Computed values

crystal, space group, functional, result
Mg4PdSb, C2/c, r2SCAN meta-GGA, electric field gradient Vzz at Pd -11.3 ×10²¹ V/m²; ηQ(Pd) 0.23; absolute value of eQV_zz/h at the palladium nucleus 180 MHz; highest ν_NQR(Pd) 53.5 MHz; electric field gradient Vzz at Sb 8.31 ×10²¹ V/m²; ηQ(Sb) 0.74
tetragonal calcium rhodium silver silicide Ca2Rh5AgSi2, "P4/mbm, tetragonal", r2SCAN meta-GGA, product of resistivity and electron mean free path along the least favourable axis 26.9 ×10⁻¹⁶ Ω m²
orthorhombic Y-Mg-Ag compound YMg5Ag, "Cmcm, orthorhombic", r2SCAN meta-GGA, C_abs/V of a small sphere in water (400–700 nm) 15 μm²/μm³; C_abs/V of a small sphere in water (700–1350 nm) 3.2 μm²/μm³
rhombohedral LuNb3(PO4)6, "R3, rhombohedral", r2SCAN meta-GGA, energy above the hull (EAH) 0.0 meV per atom; cohesive energy of the solid 6.02 eV/atom; crystal density 3.43 g/cm³